Calculated properties

* orthorhombic TiSi₂ (Fddd), randomly distributed Si vacancies, 4% of Si sites, equivalent to 2.9 per 100 total lattice sites: GGA-PBEsol root-mean-square displacement of the atoms from their lattice sites 0.04 Å, largest principal strain against the perfect crystal at equal volume (in any cell, uncertain by up to 2 points) 0.3 %